Simulation summary

an optimally tuned hybrid (PBE-based, with a spin-orbit correction) predicts that Zn3Zr2O7 (Cmc2_1, No. 36) has a computed optimally tuned hybrid-functional separation between the lowest direct gap and the fundamental gap of 0.00 eV.